4H-SiC, Fe replacing Si, Wyckoff 2b, 4 × C at ⟨d⟩ = 1.89 Å, all Δμ = 0 relative to the elements | HSE06 (remark: a hybrid suits this metal reservoir poorly; not checked against measurements) | formation energy with the Fermi level at midgap 3.24 eV | q minimizing the formation energy E$_{f}$(q) at E$_{F}$ = E$_{g}$/2 above the VBM -1 e | defect formation energy of the +1 charge state for E$_{F}$ at the valence band edge 3.40 eV | defect formation energy of the 0 charge state for E$_{F}$ at the valence band edge 3.87 eV | defect formation energy of the -1 charge state for E$_{F}$ at the valence band edge 4.81 eV | defect formation energy of the -2 charge state for E$_{F}$ at the valence band edge 7.68 eV
SF$_{6}$ on hydroxylated wurtzite ZnO (10$\bar{1}$0) with 3.0 on-top OH, 3.0 bridging OH and 3.0 co-adsorbed H$_{2}$O molecules per nm², not dissociated, surface concentration 0.75E14 cm-2 | RPBE-D3//r²SCAN+rVV10 (remark: not checked against measurements) | adsorbate binding energy E$_{b}$ (more negative = stronger binding) -0.25 eV
the gas-phase dissociation NH2OH → NH2 + OH, parent molecule: hydroxylamine | B2GP-PLYP-D3(BJ)//ωB97X-D3(BJ) (remark: not checked against measurements) | bond dissociation energy D_0 2.53 eV
P-doped amorphous SiO2 (PSG) with eight Si atoms for every P atom (simulation cell Si$_{32}$P$_{4}$O$_{74}$), reaction P-O + HF → P-F + H-O of one molecule with one P-O bond, at a representative 1.56 Å P–O bond, attacked P coordinated by 4 O, leaving O by 1 P and 1 Si, P–O–Si angle 143° | r²SCAN+rVV10 (remark: barely checked against measurements; the glass is a bond-switching model; other bonds change too; probably about 0.2 eV too low, to judge by coupled cluster on molecules; the highest of 3 saddles; the H passes by way of another atom; a higher saddle may lie on the way) | transition state energy E$_{TS}$ (referenced to the free gas and pristine glass) 0.84 eV | E$_{TS}$ − E(lowest state of the molecule beside the bond) 1.49 eV
Lu-doped wurtzite Al$_{0.83}$Sc$_{0.17}$N with Lu on 16.7% of cation sites, zero pressure, one Al$_{32}$Sc$_{8}$Lu$_{8}$N$_{48}$ SQS | LDA (remark: the same calculation in r2SCAN+rVV10 missed its lab check) | ε∞ (E ⊥ c) 5.41 | electronic contribution-only relative permittivity ε$_{∞}$,33, 3 ∥ c 5.65
BN (space group F-43m), C on N's site next to O on N's site, in its lowest form at each charge | HSE06 (remark: not checked against measurements) | lowest eigenvalue of the elastic dipole tensor in charge state 0 (positive for lattice expansion) 4.9 eV | intermediate principal elastic dipole component, charge 0 (sign convention: positive = expansive) 5.1 eV | largest eigenvalue of the defect force-dipole tensor at charge 0 (positive when the defect expands the lattice) 6.7 eV
Al3Sc (space group Pm-3m), L12 structure, in tension along [111], other stresses relaxed | r2SCAN | E$_{strain}$ at tensile strain ε = 15% 156.2 meV/atom | E$_{strain}$ at tensile strain ε = 17.5% 197.7 meV/atom | E$_{strain}$ at tensile strain ε = 20% 239.6 meV/atom | E$_{strain}$ at tensile strain ε = 22.5% 281.1 meV/atom | E$_{strain}$ at tensile strain ε = 25% 322.1 meV/atom
bare W(110) surface, C atom (bonded to 2 H and 2 C; C-C 1.52 Å; one of 3 alike) of intact adsorbed HexSH, coverage = 0.88/nm2 | r²SCAN ΔSCF on r²SCAN+rVV10 geometries (remark: its lab check passed, but had no case like this; at best metastable, as a reacted form is lower) | E$_{B}$(C 1s) (E$_{F}$ = 0, calibrated to one experimental line) 284.68 eV
t-ZrO$_{2}$:Ge (P42/nmc, Ge/total cations = 12.5%, dopants grouped on neighboring cation sites), Zr$_{28}$Ge$_{4}$O$_{64}$ supercell, zero stress | r²SCAN+rVV10 (remark: not checked against measurements) | calculated E$_{g}$ (counting any defect levels) 4.22 eV
WCl2 (space group Cmce) | rev-vdW-DF2 | minimum Cl-W distance 2.390 Å | d$_{min}$(W-W) 2.616 Å
Ru (space group P63/mmc), free-standing 1.07 nm thick (0001) film, 5 atomic layers, with 7.9 H atoms/nm² adsorbed in an ordered layer on the top face | r2SCAN | N(E$_{F}$) per atom of the conductor 1.09 states/(eV atom)
gas-phase reaction POF3 → PF3 + O | ωB97M-V//PBE0-D3(BJ) (remark: not checked against measurements) | enthalpy change for the reaction at 298 K 531.1 kJ mol⁻¹
biaxially strained (+3.0%) GaN(0001) with H termination outside the reaction site, reaction CH3* + H* → CH4(g) (recombinative desorption) at two neighbouring top atoms (Ga-CH3 and Ga-H), 0.75 ML H coverage, 1.11 nm² surface cell | rev-vdW-DF2//r²SCAN+rVV10 (remark: r2SCAN+rVV10 missed its lab check on barriers) | activation energy E$_{a}$ 2.31 eV | reverse barrier height with respect to the products in their adsorbed state 0.78 eV
baddeleyite-type HfO$_{2}$, Ni replacing Hf, total spin moment of 2 μB in the 0 charge state and 1 μB in the -1 charge state | HISS (remark: the spin is unsure; a lower electronic state was found; such values missed their lab check) | vertical emission energy for radiative electron capture at charge state 0 3.52 eV | vertical absorption energy for exciting an electron from the defect at charge -1 to the conduction band 6.43 eV
the first transition state in the aqueous cleavage of the Si-C bond of Si(OH)3-CH3 (a cluster model of a low-k organosilicate) by F⁻ with NH4⁺, 3 further explicit waters, etchant at 1 mol/L, its parts already together, associative path; at this point: Si-F forms | ωB97M-V/SMD//B3LYP-D4 | bond order (Wiberg) of the Si–C linkage to the departing fragment 0.79 | IAO charge on the central Si atom 1.82 e | leaving-carbon IAO charge -0.93 e | Si-F WBO (bond being formed) 0.19
a-SiO$_{2}$ with an OH site density of 4.1 sites/nm², reaction O-[C6H15Si]* + Ru(EtCp)2 → O-Ru(EtCp)* + [C6H15Si]EtCp (Ru(EtCp)2 = bis(ethylcyclopentadienyl)ruthenium) at a full inhibitor layer of butyl(dimethylamino)dimethylsilane (bound by SiMe2(nBu)(NMe2) + H* → SiC6H15* + C2H7N; 2.1 per nm²), less one molecule per cell,, 1.45 nm² supercell | rev-vdW-DF2//r²SCAN+rVV10 (remark: not checked against measurements; a higher saddle may lie on the way; from a constrained structure, not a true saddle; one patch of a glass that a learned potential made; the slab has a lower form) | ΔE$_{TS}$ (vs. separated reactants) 3.04 eV | reaction barrier from the adsorbed state 4.04 eV
an N vacancy near the interface of Si3N4 on Si(111), 3.6 Å into the amorphous Si3N4 from interface 2, at a site bonded to 3 Si, Fermi level at the VBM of Si, against N2 molecules | HISS (remark: one site in one model; includes a wider rearrangement of the stack; its rebonding leaves an atom further out short of a bond; not converged with the cell's size; not checked against measurements) | formation energy of the defect with charge q = +1 1.36 eV
bilayer PtSe$_{2}$ (parallel, AbC BcA stacking), sites labeled bottom to top, uppercase for anions and lowercase for cations | rev-vdW-DF2 (remark: not checked against measurements) | VBM energy with the top-side vacuum level set to zero -5.430 eV | CBM energy referenced to the top-surface vacuum level -4.763 eV
gas-phase electron-impact dissociative ionization SnCl$_{2}$(OH)$_{2}$ + e⁻ → Cl⁺ + SnCl(OH)$_{2}$ + 2e⁻ | r²SCAN-D4//ωB97X-D3(BJ) (remark: not checked against measurements) | thermochemical onset at 0 K 16.59 eV
diamond cubic Si (space group Fd-3m), Cu on Si's site, in its lowest form at each charge | HSE06 (remark: the spin is unsure) | (−/2−) defect level above the top of the valence band 0.97 eV | dε(-1/-2)/dP, referenced to the VBM 5 meV/GPa | pressure dependence of the (-1/-2) level depth below E$_{C}$, d(E$_{C}$ − E$_{T}$)/dP -23 meV/GPa; vs measured: Si (Fd-3m): defect level below the conduction band = 0.167 eV (for Cu, substitutional, double acceptor, -/2- transition, thermal activation energy, DLTS)
gaseous Rh(O)H2⁺, triplet, rearranged, cation of: dihydridooxorhodium | B2GP-PLYP-D3(BJ)//ωB97X-D3(BJ) (remark: the singlet is spin-contaminated, so the true gap is probably about twice this) | S–T gap E$_{singlet}$ − E$_{triplet}$ (without ZPVE) 0.11 eV
one niobium atom on a free-standing graphene sheet with a double-vacancy defect, transition-state structure for through-plane migration across the sheet | r²SCAN+rVV10 | vertical distance from the sheet midplane 0.17 Å | QTAIM charge of Nb 1.85 e | atomic moment of niobium by Hirshfeld analysis 0.88 μB | total spin magnetic moment 1 μB | shortest Nb-C distance 1.97 Å | deformation energy of the sheet 3.88 eV
hydroxylated α-Al$_{2}$O$_{3}$(0001) slab bearing 15.3 bridging OH per square nanometer of surface, band of the O-H stretch of hydrogen-bonded OH bonded to two Al (the 4th highest in wavenumber of 4 such; one mode per cell) at the reacting site before the step O-H* + O-MoF5* → (O)2MoF4* + HF (earlier: MoF6 binds at O-H and loses F as HF), cell area 1.4 nm² | r²SCAN+rVV10 | mean bond distance of the stretching bonds 0.973 Å | bond-projected interatomic force constant in Cartesian coordinates 44.0 eV/Å² | H···O hydrogen-bond length 2.07 Å
aqueous conversion of [NiCl4(H2O)2]²⁻ (octahedral, triplet) to [NiCl4]²⁻ (tetrahedral, triplet), balanced with H2O(l) | LC-ωPBE-D3(BJ)/SMD//B3LYP-D4 with no outer waters (remark: not checked against measurements; a species may have a lower form) | ΔG° at 25 °C -32.3 kJ mol⁻¹